Compound, Space group, Method, Result
Ni3ZrS3, R-3, r²SCAN, average net Bader charge per Ni atom 0.39 e; average net Bader charge per Zr atom 1.89 e; average net Bader charge per S atom -1.02 e
In2Hf3Se6 (indium hafnium selenide), C2/m, r2SCAN+rVV10, average net Bader charge per In atom 0.69 e; average net Bader charge per Hf atom 1.91 e; average net Bader charge per Se atom -1.18 e
Sr-Ga-Bi compound Sr3GaBi, C2/m, r2SCAN+rVV10, average net Bader charge per Sr atom 1.20 e; average net Bader charge per Ga atom -1.57 e; average net Bader charge per Bi atom -2.03 e
C10H13ClN2O4, P21, r2SCAN+rVV10, average net Bader charge per C atom 0.26 e; average net Bader charge per H atom 0.18 e; average net Bader charge per O atom -0.85 e; average net Bader charge per N atom -0.40 e; average net Bader charge per Cl atom -0.77 e
ScSAt, Pmmn, r2SCAN+rVV10, average net Bader charge per Sc atom 1.83 e; average net Bader charge per S atom -1.28 e; average net Bader charge per At atom -0.55 e
Hf2NiB2 (hafnium nickel boride), Cmmm, r²SCAN, average net Bader charge per Hf atom 1.61 e; average net Bader charge per Ni atom -0.94 e; average net Bader charge per B atom -1.14 e
FrRbNaSb (francium rubidium sodium antimonide), P-3m1, r2SCAN+rVV10, average net Bader charge per Fr atom 0.60 e; average net Bader charge per Rb atom 0.68 e; average net Bader charge per Na atom 0.75 e; average net Bader charge per Sb atom -2.03 e
MnInF3 (manganese indium fluoride), Ama2, r2SCAN+U, average net Bader charge per Mn atom 1.62 e; average net Bader charge per In atom 0.89 e; average net Bader charge per F atom -0.83 e
ZnGe13Si17P, P1, r²SCAN, average net Bader charge per Zn atom 0.26 e; average net Bader charge per Ge atom -0.17 e; average net Bader charge per Si atom 0.17 e; average net Bader charge per P atom -0.92 e
CsAgCu2Br4 (cesium silver copper bromide), I222, r2SCAN+rVV10, average net Bader charge per Cs atom 0.84 e; average net Bader charge per Ag atom 0.48 e; average net Bader charge per Cu atom 0.45 e; average net Bader charge per Br atom -0.55 e
Nb2MnIr5, Amm2, r²SCAN, average net Bader charge per Nb atom 1.55 e; average net Bader charge per Mn atom 0.72 e; average net Bader charge per Ir atom -0.77 e
Ba-Mg-In compound BaMg2In2, I4/mmm, r²SCAN, average net Bader charge per Ba atom 1.22 e; average net Bader charge per Mg atom 1.28 e; average net Bader charge per In atom -1.89 e
LaAu9Sn2, R-3m, r²SCAN, average net Bader charge per La atom 1.81 e; average net Bader charge per Au atom -0.30 e; average net Bader charge per Sn atom 0.46 e
Pd3Ga2S2 (palladium gallium sulfide), R-3m, r²SCAN, average net Bader charge per Pd atom -0.07 e; average net Bader charge per Ga atom 0.66 e; average net Bader charge per S atom -0.55 e
Sc-Zr-Pd-Zn compound ScZrPd2Zn2, P-3m1, r²SCAN, average net Bader charge per Sc atom 1.52 e; average net Bader charge per Zr atom 1.48 e; average net Bader charge per Pd atom -1.29 e; average net Bader charge per Zn atom -0.21 e
FeRuO4 (iron ruthenium oxide), I41md, r2SCAN+U, average net Bader charge per Fe atom 1.97 e; average net Bader charge per Ru atom 2.17 e; average net Bader charge per O atom -1.03 e